Pt₃Cu₅ [R-3m], neutral antisite Pt on the Cu sublattice (site 2 of 3), 32-site supercell, μ_Cu at the Cu-rich limit | PBEsol | formation enthalpy: 0.01 eV
SrPbCdO₂Cl₂ [Cm], neutral antisite Pb on the Cd sublattice, pure-element reservoirs, 28-atom supercell | revTPSS (remark: doubtful: it includes the strain energy of another functional's geometry) | formation enthalpy: 0.68 eV
Cu₇In [Fm-3m], neutral In vacancy, 32-site supercell, μ_In at the In-rich limit | AM05 (remark: doubtful: it includes the strain energy of another functional's geometry) | formation enthalpy: 1.33 eV
TaVSi2As2 [P4mm], neutral Si vacancy, 24-atom cell, from the pure elements | PBEsol | formation enthalpy: 2.17 eV